crystal & symmetry & theory & remark & energy of mixing from HfSSe and ZrSSe in the Cm structure [meV/atom] \\
\hline
Hf$_2$S$_3$Se$_3$Zr & Cm & LDA & doubtful: it includes the strain energy of another functional's geometry & -1.087 \\